{"formula": "amorphous SiO2 surface model (OH coverage = 4.1 nm⁻²)", "case": "band of the Si-O stretch of OH bonded to Si (mixed with the motion of the slab's own bonds; one mode per cell) at the reacting site after the step O-H* + O-Hf(NEtMe)3* → (O)2Hf(NEtMe)2* + HNEtMe (earlier: Hf(NEtMe)4 binds at O-H and loses NEtMe as HNEtMe), 1.5 nm² cell", "xc": "r2SCAN+rVV10", "remark": "one small patch, and a learned potential made the glass; the product may have lower forms; less sure, as it couples to atoms that were held", "proportion of the band due to the named motion [%]": 73}
{"formula": "Si(100)-(2×1), with one H on each dimer atom", "case": "band of the skeletal bend at C bonded to three C and Ru (mixed with the skeletal bend at Ru bonded to five C and two Si; the lower in wavenumber of 2 such; one mode per cell) at the reacting site after the step Si-H* + Ru(EtCp)(dmpd) → Si-Ru(EtCp)* + Hdmpd (dmpd = 2,4-dimethylpentadienyl), 1.2 nm² cell", "xc": "r2SCAN+rVV10", "remark": "the product may have lower forms", "proportion of the band due to the named motion [%]": 22}
{"formula": "hydroxylated m-HfO2(-111) surface (OH coverage: 2.3 nm⁻² terminal, 2.3 nm⁻² bridging)", "case": "band of the bend of OH bonded to two Hf (one mode per cell) at the reacting site after the step OH* + MeSO3H → O3SMe* + H2O, 1.3 nm² cell", "xc": "r2SCAN+rVV10", "remark": "the product may have lower forms", "proportion of the band due to the named motion [%]": 78}
{"formula": "amorphous InGaZnO4 surface model (OH coverage = 6.9 nm⁻²)", "case": "band of the bend of OH bonded to Ga and In (mixed with the bend of OH bonded to two Zn; the lower in wavenumber of 2 such; one mode per cell) at the reacting site before the step O-SiH3* + H2O → O-SiH2(OH)* + H2 (earlier: SiH3(NiPr2) binds at O-H and loses NiPr2 as HNiPr2), 1.2 nm² cell", "xc": "r2SCAN+rVV10", "remark": "one small patch, and a learned potential made the glass", "proportion of the band due to the named motion [%]": 76}
{"formula": "clean Ru(0001)", "case": "band of the bend of CH bonded to two C and Ru (mixed with the bend of CH bonded to two C; the 3rd highest in wavenumber of 6 such; 2 modes per cell) at the reacting site before the step C5H5* + H* → CpH (earlier: CpH dissociates at a bond to H), 1.0 nm² cell", "xc": "r2SCAN+rVV10", "proportion of the band due to the named motion [%]": 62}